{"compound": "inverse spinel Zn2SnO4", "space_group": "P4122", "system": "iridium dopant on a zinc site, 4a site, CN = 6 (O), d_avg = 2.13 Å", "method": "DD-RSH-CAM", "distance from the Ir atom to its nearest neighbour, O (charge +3) [Å]": 1.90, "displacement of the Ir atom from the lattice site (charge +3) [Å]": 0.09, "distance from the Ir atom to its nearest neighbour, O (charge +2) [Å]": 1.98, "displacement of the Ir atom from the lattice site (charge +2) [Å]": 0.10, "distance from the Ir atom to its nearest neighbour, O (charge +1) [Å]": 2.05, "displacement of the Ir atom from the lattice site (charge +1) [Å]": 0.12}